Task: estimate the r²SCAN+rVV10 shifted to the HSE06 gap result for AsCdIZn (R3m).
Answer: long-wavelength index of refraction 2.72, high-frequency dielectric constant ε∞ 7.38, n at 589 nm 3.05, Δn(λ → ∞) 0.128, birefringence at a wavelength of 589 nm 0.219 and direct optical absorption onset E_onset at 1 μm⁻¹ 1.12 eV

Task: estimate the r²SCAN shifted to the HSE06 gap result for F6PdSc (P-1).
Answer: long-wavelength index of refraction 1.67, high-frequency dielectric constant ε∞ 2.79, n at 589 nm 1.71, Δn(λ → ∞) 0.070, birefringence at a wavelength of 589 nm 0.077 and Abbe value 18

Task: estimate the r²SCAN shifted to the HSE06 gap result for Mg2Ni3Sb3V (Cc).
Answer: long-wavelength index of refraction 4.92, high-frequency dielectric constant ε∞ 24.2, n at 589 nm 4.48, Δn(λ → ∞) 0.031, birefringence at a wavelength of 589 nm 0.293 and direct optical absorption onset E_onset at 1 μm⁻¹ 0.86 eV

Q: What does r²SCAN+rVV10 shifted to the HSE06 gap give for Cs2NiMoSe4 (Fddd)?
A: The long-wavelength index of refraction is 2.53, the high-frequency dielectric constant ε∞ is 6.41, the n at 589 nm is 2.63, the Δn(λ → ∞) is 0.576, the birefringence at a wavelength of 589 nm is 2.073 and the direct optical absorption onset E_onset at 1 μm⁻¹ is 1.81 eV.

Q: What does r²SCAN+rVV10 shifted to the HSE06 gap give for CsI6MgY (P312)?
A: The long-wavelength index of refraction is 1.87, the high-frequency dielectric constant ε∞ is 3.50, the n at 589 nm is 1.93, the Δn(λ → ∞) is 0.023, the birefringence at a wavelength of 589 nm is 0.031 and the Abbe value is 20.

Task: estimate the r²SCAN+rVV10 shifted to the HSE06 gap result for AgPbBiCl6 (P-31c).
Answer: long-wavelength index of refraction 2.07, high-frequency dielectric constant ε∞ 4.30, n at 589 nm 2.16, Δn(λ → ∞) 0.015, birefringence at a wavelength of 589 nm 0.014 and Abbe value 16

Task: estimate the r²SCAN shifted to the HSE06 gap result for Ag2O7V2 (C2/m).
Answer: long-wavelength index of refraction 2.61, high-frequency dielectric constant ε∞ 6.83, n at 589 nm 3.65, Δn(λ → ∞) 0.987, birefringence at a wavelength of 589 nm 2.365 and direct optical absorption onset E_onset at 1 μm⁻¹ 1.99 eV

Task: estimate the r²SCAN shifted to the HSE06 gap result for F6MgTe (R-3).
Answer: long-wavelength index of refraction 1.62, high-frequency dielectric constant ε∞ 2.62, n at 589 nm 1.65, Δn(λ → ∞) 0.000, birefringence at a wavelength of 589 nm 0.000 and Abbe value 31